DFT results

| compound | space group | system | theory | remark | result |
|---|---|---|---|---|---|
| CoAl₅ | P-3m1 | - | r²SCAN | - | calculated band gap Eg 0.00 eV |
| PdFeCu3Ni2 | P1 | - | HSE06 | doubtful: it includes the strain energy of another functional's geometry | ΔH_mix relative to PdCu₄Ni₂ (P-1) and PdFe₄Ni₂ (P-1) -69.19 meV/atom |
| Ti3IrO | I4/mcm | - | r²SCAN | - | electronic DOS in a window of about ±0.4 eV centered on the Fermi energy 0.711 states/eV per atom |
| Nb₃NiSe₆ | P6₃22 | - | HSE06 | not the ground state | largest atomic spin magnetic moment 1.419 Bohr magnetons |
| Hf₂CSe | P6₃/mmc | neutral point defect V_Hf, relative to the pure elements, supercell of 32 atoms | SevenNet-l3i5 (machine-learned potential) | - | defect formation enthalpy ΔHf 3.35 eV |
| AgAl5 | P3m1 | Ge substituting for Al (site 6 of 10), 1 in 40 | LAK | - | electronic DOS in a window of about ±0.4 eV centered on the Fermi energy 0.342 states/eV per atom |
| SrRuRhP₂ | I-4m2 | (100) slab, 3.9 Å thick film | HSE03 | doubtful: it includes the strain energy of another functional's geometry | E_surf 1.38 J/m2 |
| Mg₄SnGeO₈ | Cm | - | MACE-MPA-0 (machine-learned potential) | - | ΔHf -2.34 eV/atom |
| VNi₅As | P4/mmm | - | r²SCAN | - | average volume per atom 12.0 Å³/atom |
| HfZrSe₃Te | P-3m1 | neutral point defect V_Hf, relative to the pure elements, supercell of 36 atoms | r²SCAN+D3(BJ) | - | defect formation enthalpy ΔHf 8.05 eV |
| ZrVS4 | Pc | (010) surface, 12.0 Å film | PBEsol+DMFT | - | maximum dynamically screened moment of a d shell in the paramagnetic state 1.943 Bohr magnetons; largest instantaneous d-electron local moment 2.382 Bohr magnetons |
| B2 TiRu | Pm-3m | Pb substituting for Ru, 25% Pb | HSE06 | - | electronic DOS in a window of about ±0.4 eV centered on the Fermi energy 0.636 states/eV per atom |